First-principles data

orthorhombic VTa₂B₄ [Immm]; LDA; density of states within about 0.2 eV of the Fermi level: 0.351 states/eV per atom
rhombohedral NbS₂ (niobium(IV) sulfide) [R-3m], biaxially strained by -1% in the (0001) plane; rVV10; volume: 20.1 Å³/atom
tetragonal LaSr [P4/nmm], with the lattice vectors of CaLa; LDA; density of states within about 0.2 eV of the Fermi level: 1.171 states/eV per atom
monoclinic Sn₂CdPbSe₄ [C2/m]; r2SCAN; lowest optical phonon at the zone centre (negative if imaginary): 22.97 cm⁻¹